First-principles data

1. gas-phase dissociative ionization e⁻ + La(NMe2)3 → La(NMe2)2 + NMe2⁺ (rearranged) + 2 e⁻: r2SCAN-D4//ωB97X-D3(BJ) (remark: not checked against measurements) thermochemical threshold Eth(0 K) 9.14 eV
2. the gas-phase dissociative ionization e⁻ + SiCl3(hmds) → SiCl3 + hmds⁺ (rearranged) + 2 e⁻, hmds: bis(trimethylsilyl)amido: PBE0-D3(BJ)//ωB97X-D3(BJ) (remark: not checked against measurements) thermochemical threshold Eth(0 K) 10.26 eV
3. gas-phase dissociative electron attachment e⁻ + SbMe2(NHtBu) → SbMe2⁻ + NHtBu: PBE0-D3(BJ)//ωB97X-D3(BJ) (remark: not checked against measurements) thermochemical threshold Eth(0 K) 1.67 eV
4. gas-phase dissociative ionization e⁻ + CoCp(CO)(SMe2) → CoCp(SMe2)⁺ + CO + 2 e⁻: B2GP-PLYP-D3(BJ)//ωB97X-D3(BJ) (remark: not checked against measurements; a ground state's spin is unsure) thermochemical threshold Eth(0 K) 8.48 eV
5. gas-phase dissociative ionization e⁻ + MnCp(CO)2(CNMe) → MnCp(CO)(CNMe) + CO⁺ + 2 e⁻, CNMe: methyl isocyanide: B2GP-PLYP-D3(BJ)//ωB97X-D3(BJ) (remark: this method's mean absolute error is over its lab check's limit; the double hybrid and the other functionals disagree; a ground state's spin is unsure; spin-contaminated) thermochemical threshold Eth(0 K) 17.62 eV
6. gas-phase dissociative electron attachment e⁻ + ScCl2(NEtMe) → ScCl2 + NEtMe⁻: CCSD(T)//ωB97X-D3(BJ) (remark: not checked against measurements) thermochemical threshold Eth(0 K) 3.67 eV
7. gas-phase dissociative ionization e⁻ + S(OH)(OtBu) → S(OH) + OtBu⁺ (rearranged) + 2 e⁻: B2GP-PLYP-D3(BJ)//ωB97X-D3(BJ) (remark: not checked against measurements) thermochemical threshold Eth(0 K) 8.60 eV
8. gas-phase ion-pair formation e⁻ + VCpF → VCp⁺ + F⁻ + e⁻: ωB97M-V//ωB97X-D3(BJ) (remark: not checked against measurements) thermochemical threshold Eth(0 K) 8.90 eV
9. gas-phase dissociative attachment (e + Co(CF3)(CO)3 → CF3 + Co(CO)3⁻): PBE0-D3(BJ)//ωB97X-D3(BJ) (remark: not checked against measurements; the double hybrid and the other functionals disagree; a ground state's spin is unsure) thermochemical threshold Eth(0 K) 0.27 eV
10. gas-phase dissociative electron attachment e⁻ + MnCp(CO)(PF3) → MnCp(CO) + PF3⁻: r2SCAN-D4//ωB97X-D3(BJ) (remark: not checked against measurements; a ground state's spin is unsure) thermochemical threshold Eth(0 K) 1.55 eV
11. gas-phase dissociative electron attachment e⁻ + VCp(OH) → V(OH)⁻ + Cp: r2SCAN-D4//ωB97X-D3(BJ) (remark: not checked against measurements) thermochemical threshold Eth(0 K) 3.94 eV
12. gas-phase ion-pair formation e⁻ + Zr(OMe)4(OMe2) → Zr(OMe)4⁻ + Me2O⁺ + e⁻: B2GP-PLYP-D3(BJ)//ωB97X-D3(BJ) (remark: not checked against measurements) thermochemical threshold Eth(0 K) 10.92 eV